Simulation summary

According to PET-MAD, by classical dynamics, ordered BiGa0.5Al0.5O3 (space group Cm) (element: O, temperature: 1200, vacancies: 2) has a log10 of the O tracer diffusion coefficient (or its upper bound) at 1200 K with 2% O vacancies, from MD with a universal interatomic potential of -6.65 cm²/s, a log₁₀ σ_O (ionic, 1200 K, 2% of O sites vacant, universal-potential MD, value or upper limit) of -0.95 S/cm and an Ea for O diffusion (2% O-site vacancies, uMLIP-MD) of 0.50 eV.